DFT results

Compound, Symmetry, Theory, Result
In3Al13S21, Cm, DFT-r2SCAN, electron mass (along b) 1.7 m_e; electron mass (at 15° from [10−1]) 2.2 m_e; electron mass (at 33° from the normal to the ab plane) 5.6 m_e
InTiSnCl6, C2, r2SCAN+U+rVV10, electron mass (at 11° from a) 4.0 m_e; electron mass (at 11° from the normal to the ab plane) 15 m_e; electron mass (along b) 31 m_e
GaI3, P21/c, r2SCAN+rVV10, electron mass (at 21° from [101]) 1.6 m_e; electron mass (along b) 2.8 m_e; electron mass (at 8° from [10−1]) 3.8 m_e
K3Hg2SbO6, C2/m, DFT-r2SCAN, electron mass (at 12° from [10−1]) 0.35 m_e; electron mass (along b) 0.61 m_e; electron mass (at 9° from [101]) 0.73 m_e
CaMnO2Cl, C2/m, r2SCAN+U, electron mass (along b) 0.46 m_e; electron mass (at 4° from a) 3.5 m_e; electron mass (at 4° from the normal to the ab plane) 20 m_e
ordered CdGeAs1.5P0.5, C2, r2SCAN+rVV10, electron mass (at 8° from the normal to the bc plane) 0.040 m_e; electron mass (at 8° from c) 0.055 m_e; electron mass (along b) 0.057 m_e
La2OSeCl2, Pmc21, DFT-r2SCAN, electron mass (along a) 0.70 m_e; electron mass (along c) 1.5 m_e
Tl2MnAcCl8, P-1, r2SCAN+U+rVV10, electron mass (along a) 3.8 m_e; electron mass (at 2° from [01−1]) 8.9 m_e
KHC4O4Cl2, P1, DFT-r2SCAN, electron mass (at 6° from a) 2.2 m_e; electron mass (at 16° from b) 8.7 m_e; electron mass (at 16° from the normal to the ab plane) 40 m_e
Tl2Au2ThTe4, C2/m, r2SCAN+rVV10, electron mass (at 12° from the normal to the ab plane) 0.38 m_e; electron mass (along b) 0.53 m_e; electron mass (at 12° from a) 0.73 m_e
InIrSe3, R-3, DFT-r2SCAN, electron mass (in the ab plane) 0.42 m_e; electron mass (along c) 0.46 m_e
C8H14Cl4CuN4S2, P-1, r2SCAN+rVV10, electron mass (along a) 3.1 m_e; electron mass (at 5° from [01−1]) 47 m_e
V2O3(SeO3)2, P21/c, r2SCAN+rVV10, electron mass (at 17° from [101]) 3.1 m_e; electron mass (along b) 9.3 m_e; electron mass (at 19° from [10−1]) 15 m_e
Gd2TeS2, P-3m1, r2SCAN+rVV10, electron mass (in the ab plane) 1.6 m_e; electron mass (along c) 1.6 m_e
AlGeP, P3m1, DFT-r2SCAN, electron mass (in the ab plane) 0.41 m_e; electron mass (along c) 0.33 m_e
ordered NpOBr0.5Cl0.5, P4mm, DFT-r2SCAN, electron mass (in the ab plane) 1.2 m_e; electron mass (along c) 2.4 m_e
Rb4Hg3F10, I4/mmm, DFT-r2SCAN, electron mass (in the ab plane) 0.44 m_e; electron mass (along c) 1.0 m_e
C6H2ClLi2N9, P1, r2SCAN+rVV10, electron mass (at 20° from [1−11]) 1.5 m_e; electron mass (at 9° from [110]) 1.7 m_e; electron mass (at 19° from [10−1]) 2.4 m_e
NaGd3Ti2Sb2O14, C2/m, DFT-r2SCAN, electron mass (at 15° from the normal to the bc plane) 1.9 m_e; electron mass (along b) 2.2 m_e; electron mass (at 15° from c) 2.9 m_e
CsTcH2Br8, P-1, r2SCAN+rVV10, electron mass (at 3° from a) 0.79 m_e; electron mass (at 17° from the normal to the ab plane) 10 m_e; electron mass (at 17° from the normal to the ac plane) 29 m_e
K2PtNp3O12, R-3m, DFT-r2SCAN, electron mass (in the ab plane) 3.1 m_e; electron mass (along c) 1.4 m_e
Fr2SeCl4, I4/mmm, r2SCAN+rVV10, electron mass (in the ab plane) 0.73 m_e
NaPaP2, R-3m, DFT-r2SCAN, electron mass (in the ab plane) 6.2 m_e; electron mass (along c) 2.0 m_e
potassium metaphosphate, P21/c, DFT-r2SCAN, electron mass (at 2° from [10−1]) 0.58 m_e; electron mass (across that direction) 0.53 m_e
NH4RbBr2, I41/amd, DFT-r2SCAN, electron mass (in the ab plane) 0.40 m_e; electron mass (along c) 0.39 m_e
CsGaGeSe3, Cmcm, r2SCAN+rVV10, electron mass (along c) 0.076 m_e; electron mass (along a) 0.34 m_e; electron mass (along b) 8.8 m_e
GdCu3(OH)6Cl3, P-3m1, DFT-r2SCAN, electron mass (in the ab plane) 17 m_e
SrCa2P2, P-3m1, r2SCAN+rVV10, electron mass (in the ab plane) 0.78 m_e; electron mass (along c) 0.88 m_e
calcium zirconium trioxide, P4mm, DFT-r2SCAN, electron mass (in the ab plane) 0.50 m_e; electron mass (along c) 4.0 m_e
AgCrSnS3, Cmcm, DFT-r2SCAN, electron mass (along a) 0.64 m_e; electron mass (along b) 1.3 m_e; electron mass (along c) 3.2 m_e
HgBeS2, I-42d, DFT-r2SCAN, electron mass (in the ab plane) 0.24 m_e; electron mass (along c) 0.32 m_e
KSrCuH4, P21/m, DFT-r2SCAN, electron mass (along b) 0.61 m_e; electron mass (at 2° from c) 0.65 m_e; electron mass (at 2° from the normal to the bc plane) 0.88 m_e